1. monoclinic intermetallic Sr<sub>2</sub>Mg<sub>3</sub>Ir<sub>2</sub> in C2/m, no. 12: DFT (r2SCAN) mean atoms-in-molecules (AIM) basin volume for Sr 21.1 Å3, mean atoms-in-molecules (AIM) basin volume for Mg 10.7 Å3, mean atoms-in-molecules (AIM) basin volume for Ir 45.9 Å3
2. monoclinic aluminum metaphosphate (AlP<sub>3</sub>O<sub>9</sub>) in Cc, no. 9: DFT (r2SCAN) mean atoms-in-molecules (AIM) basin volume for Al 3.2 Å3, mean atoms-in-molecules (AIM) basin volume for P 2.8 Å3, mean atoms-in-molecules (AIM) basin volume for O 15.4 Å3
3. monoclinic Sc<sub>4</sub>Hf<sub>2</sub>Sn<sub>3</sub>C<sub>3</sub> (scandium hafnium tin carbide) in C2/c, no. 15: DFT (r2SCAN) mean atoms-in-molecules (AIM) basin volume for Sc 10.8 Å3, mean atoms-in-molecules (AIM) basin volume for Hf 14.1 Å3, mean atoms-in-molecules (AIM) basin volume for Sn 31.0 Å3, mean atoms-in-molecules (AIM) basin volume for C 16.7 Å3
4. orthorhombic intermetallic YCoAl<sub>2</sub> in Cmmm, no. 65: DFT (r2SCAN) mean atoms-in-molecules (AIM) basin volume for Y 16.2 Å3, mean atoms-in-molecules (AIM) basin volume for Co 25.6 Å3, mean atoms-in-molecules (AIM) basin volume for Al 15.9 Å3